Computed values

When the (1 3 -1) surface of coesite (SiO2) is calculated with r2SCAN, the surface formation energy is 2.09 J/m². Measurements on SiO2 (phase not stated) find a mean surface energy of 0.287 J/m² (surface free energy in vacuo).